Calculations on a free-standing (111) film of 5 cation layers cut from non-polar orthorhombic (Pbcn) HfO2 (indexed on a 4.9 × 5.7 × 5.2 Å cell, in-plane lattice relaxed, with areas as cut, bare) with one-shot HSE06 on r2SCAN+rVV10 orbitals and geometries (remark: not checked against measurements; the film left that phase as it relaxed, and what it became depends on the search; the k-mesh can miss a band edge) yield an average ionization potential of the two surfaces of 8.00 eV, an electron affinity E_vac − EC (avg. of both sides) of 2.20 eV and a calculated band gap (counting any surface states) of 5.80 eV.

With DD-RSH-CAM, we obtain for Ba on Si's site in alpha-Si3N4 in P31c (on the 6c site with 4 N neighbours at a mean 1.74 Å) (remark: a charge may not be stable) a FWHM at 300 K of the luminescence from electron capture by a centre of charge -1 of 0.72 eV.